Calculated properties

formula & system & functional & remark & surface reaction barrier starting from the adsorbed state [eV] & transition-state level, with the zero of energy at the separated reactants [eV] \\
\hline
a-SiO$_2$ slab with 4.1 surface OH per nm² & reaction O-H* + Si(nPr)Cl3 → O-Si(nPr)Cl2* + HCl (Si(nPr)Cl3 = trichloro(propyl)silane), 1.45 nm² of surface per supercell & optB88-vdW//r2SCAN+rVV10 & r2SCAN+rVV10 missed its lab check on barriers; one patch of a glass that a learned potential made; the slab has a lower form & 1.46 & 0.36 \\